| crystal | case | functional | remark | result |
|---|---|---|---|---|
| a free-standing (110) film of 8 cation layers cut from monoclinic (P21/c) HfO2 | with 1 × (O replaced by 2 F) on each face per 38 Å² cell | r2SCAN on r2SCAN+rVV10 geometries | not checked against measurements | surface energy (mean of both faces, relative to the crystal and free HF and H2O at 0 K) 0.4 J/m²; energy with respect to the bulk monoclinic (P21/c) phase and isolated HF and H₂O molecules at 0 K 123.9 meV per cation; ΔE_rxn per O exchanged for 2 F (clean-slab reference, HF consumed, H₂O formed, negative if favored) -2.939 eV; abs(E_vac(top face) − E_vac(bottom face)) 0.00 eV |
| vacuum-separated Hf₀.₅Zr₀.₅O₂ (001) slab containing 6 cation layers and constructed from the monoclinic structure (space group P21/c) | Hf/Zr alternating plane by plane, after adsorption of 1 HF per side per 27 Å² cell | HSE06 on r2SCAN+rVV10 geometries | not checked against measurements | surface energy (mean of both faces, relative to the crystal and free HF at 0 K) 0.1 J/m²; ΔE vs. bulk m-phase (P21/c) and free HF at 0 K 38.2 meV per cation; E_rel of the parent crystal (reference: bulk monoclinic P21/c) 0.1 meV per cation; [E(slab + n HF) − E(bare slab) − n E(HF)]/n -2.329 eV |
| substrate-free ZrO₂ film 6 cation layers thick, cut parallel to the (100) plane of the antipolar Pbca crystal | reference cell for hkl: 10.1 × 5.3 × 5.1 Å, adsorbate loading per face: 3 H₂O per 27 Å² | LDA on r2SCAN+rVV10 geometries | the same calculation in r2SCAN+rVV10 missed its lab check | surface energy (mean of both faces, relative to the crystal and free H2O at 0 K) -1.0 J/m²; [E(slab + n H₂O) − E(bare slab) − n E(H₂O)]/n -1.641 eV |